Calculated properties

## tetragonal MgLa2Ni2 [P4/mbm, no. 127]
GGA-PBE results
DOS near EF (about ±0.2 eV): 0.760 states/eV per atom

## rhombohedral ZnSiN2 [R3m, no. 160]
PBE0 results
calculated band gap: 2.57 eV

## Mn6SnGe [P4/mmm], +0.5% uniaxial strain along [100]
GGA-PBE results
remark: not the ground state
DOS near EF (about ±0.2 eV): 1.053 states/eV per atom
spin polarisation of the electronic states near the Fermi level: -3.67 %
largest single-site spin moment (m_max): 2.189 μ_B
strain energy per atom: 0.070 meV/atom
σ (uniaxial, tension positive): 0.744 GPa

## rhombohedral GeSb2Te4 [R-3m, no. 166]
DFT-LDA results
remark: doubtful
DOS near EF (about ±0.2 eV): 0.324 states/eV per atom

## tetragonal NiAuSi4 [P4/mmm, no. 123], pressurized to 6 GPa
MACE-MPA-0 (machine-learned potential) results
volume per atom: 15.1 A^3/atom

## tetragonal LaScIn6 [P4/mmm, no. 123], (001) in-plane biaxial strain of +2.4%
GGA-PBEsol results
volume per atom: 24.8 A^3/atom

## CdMnTe2 [R3m]
GGA-PBEsol results
remark: not the ground state
volume per atom: 32.3 A^3/atom

## trigonal CdZn4S5 [P3m1, no. 156]
GGA-PBEsol results
average electron effective mass: 0.18 m_e

## hexagonal MoSSe [P-6m2, no. 187], +3.6% biaxial strain parallel to (0001), zero out-of-plane strain
PET-OMAD-S+D3(BJ) (machine-learned potential) results
strain energy per atom: 36.08 meV/atom
mean in-plane stress σ∥ (positive = tensile): 8.614 GPa

## L21 MnRh2Ti
GGA-PBEsol results
total magnetic moment per atom: 1.20 Bohr magnetons per atom

## LaNiSnH2 [P63/mmc], -1.5% uniaxial strain along [0001]
PET-OMat-S (machine-learned potential) results
strain energy per atom: 1.015 meV/atom
σ (uniaxial, tension positive): -1.413 GPa

## ScCu2InO4 [P-3m1], +3% biaxial strain in the (0001) plane
GGA-PBEsol results
volume per atom: 13.6 A^3/atom

## RbGeI3 [P21/m]
PET-OMat-S (machine-learned potential) results
ΔEf: -0.92 eV/atom

## monoclinic PtCoGeSi [Pm, no. 6]
PET-OMat-S (machine-learned potential) results
lowest ω_opt(Γ) (< 0 if imaginary): 79.81 cm-1

## Si2SeCTe5 [P3m1]
LDA (VWN) results
remark: doubtful
DOS near EF (about ±0.2 eV): 0.158 states/eV per atom

## CoSi [Fm-3m]
PW91 results
calculated band gap: 0.00 eV

## monoclinic BaSO3 [P2_1/m, no. 11]
SevenNet-l3i5 (machine-learned potential) results
ΔEf: -2.20 eV/atom
measured: formation enthalpy = -1182.6 kJ/mol (monoclinic, 298.15 K)

## InGa3P4 [R3m], +0.8% biaxial strain in the (11-20) plane
PET-OMAD-S (machine-learned potential) results
strain energy per atom: 1.266 meV/atom
mean in-plane stress σ∥ (positive = tensile): 1.185 GPa

## monoclinic CoAgAl5 [Cm, no. 8]
GGA-PBE results
volume per atom: 15.3 A^3/atom

## Sc2InGaO6 [P-3m1], +0.75% uniaxial strain along [0001]
r2SCAN meta-GGA results
calculated band gap: 2.52 eV

## BiSbSe3, freestanding sheet, +2.25% in-plane biaxial strain
r²SCAN+D4 results
remark: doubtful
ionization potential: 6.04 eV

## rhombohedral WMo [R-3m, no. 166]
GGA-PBEsol results
lowest ω_opt(Γ) (< 0 if imaginary): 134.2 cm-1

## tetragonal Zn5S4Se [I-4m2, no. 119], +2.4% biaxial strain parallel to (001), zero out-of-plane strain
GGA-PBEsol results
harmonic average of the effective mass of holes over crystal directions: 0.326 m_e
strain energy per atom: 10.42 meV/atom
mean in-plane stress σ∥ (positive = tensile): 3.563 GPa

## Pd3PtNiSi5 [P4mm]
r2SCAN meta-GGA results
DOS near EF (about ±0.2 eV): 0.343 states/eV per atom